r²SCAN+rVV10//rev-vdW-DF2 run on RuF5 adsorbed on Al-terminated RuAl(100) precovered with 5.6 CH3 per nm², 1.07 nm² cell (remark: the same calculation in rev-vdW-DF2 missed its lab check on clean surfaces; the layer rearranges into a higher form than its reference, and a lower one may exist) finished: E_ads (negative if bound) = -7.74 eV
ωB97M(2) with measured sublimation enthalpies run on the reaction Co(acac)2(g) + 1.269 Al(CH3)3(g) → Co(s) + 1.269 Al(acac)(CH3)2(g) + 0.6538 CHCCHCO(g) + 0.4038 CO2(g) + 1.904 CH4(g), acac: acetylacetonate (remark: the same calculation in ωB97M-V missed its lab check) finished: ΔH_rxn(298 K) = -1.30 eV
RPBE on rescaled r²SCAN geometries run on TaN in Fm-3m, No. 225, isolated [100] wire in vacuum, 0.74 nm in diameter,, 18 atoms per repeat, as Ta9N9 (remark: not checked against measurements) finished: energy ΔE above the bulk crystalline phase (T = 0 K) = 0.453 eV/atom, (E − E_bulk)/A at 0 K (A the nominal surface area) = 1.25 J/m^2
rev-vdW-DF2 run on C2H5* on Al/Cu-terminated η2-CuAl(001) (b < c < a), 1.23 nm² cell (remark: not checked against measurements) finished: average formation energy per adsorbate at a coverage of 6.5 nm⁻², relative to gas-phase CH4 and H2 = 1.02 eV, average formation energy per adsorbate at a coverage of 8.1 nm⁻², relative to gas-phase CH4 and H2 = 1.26 eV
r²SCAN molecular dynamics run on AlAs in F-43m, No. 216, Al primary knock-on atom (PKA), bonded to 4 As, 144-atom cell at 0 K, kicked about 3° off [100], 53° from pointing at a bonded neighbour, on a line that passes 1.8 Å from the As atom 4.3 Å ahead, one trajectory after a recoil of 24.8 eV finished: kinetic energy of the primary knock-on atom at 405.93 fs = 0.09 eV, kinetic energy of the primary knock-on atom at 610.46 fs = 0.44 eV, kinetic energy of the primary knock-on atom at 912.38 fs = 0.11 eV
rev-vdW-DF2 run on the reaction Zr(CH3)2Cp2* → Zr(CH3)2(Cp)* + (Cp)* on Al-terminated D023-ZrAl3(110) (remark: the barrier may be far too high, as the path may not begin at the reactant's lowest pose; the saddle is mainly another motion than the bond's breaking) finished: length of the breaking Zr-C bond in the transition state = 2.41 angstrom, ν‡ (magnitude of the imaginary frequency, fixed slab) = 84 cm⁻¹, net adsorbate charge at the transition state from Bader analysis = -0.78 e, zero-point energy correction to the forward activation energy = -0.07 eV
hybrid DFT (HSE06) run on V_O complex with 2 N replacing 2 neighboring O, near the a-HfO2/a-In2O3 interface, 2.0 Å into the amorphous HfO2 from interface 1 (remark: one site in one model) finished: net magnetic moment (spin only) in charge state +5 = 1 Bohr magnetons, max. Hirshfeld spin per atom (N, q = +5) = 0.50 Bohr magnetons
hybrid DFT (HSE06) run on an N dangling bond (backed by three Ga) with added F near the interface of SiO2 on the polar faces of Al0.25Ga0.75N, 1.1 Å into the Al0.25Ga0.75N from interface 2, the N face, (000-1), of Al0.25Ga0.75N against SiO2 (remark: one site in one model; one charge is only metastable; a lower structure may be missing; the passivant also bonds to other atoms; a nearby site is lower; a lower state of another sort isn't counted; this method missed its lab check) finished: (+1/0) charge transition level above the VBM of Al0.25Ga0.75N = -0.32 eV